Ca3(BO3)As (P63/mmc); HSE06 with spin-orbit coupling; offset of the lowest direct bandgap above the fundamental bandgap (HSE06 hybrid functional with spin–orbit interaction): 0.00 eV; spin–orbit lowering of the HSE06 gap Eg: 0.07 eV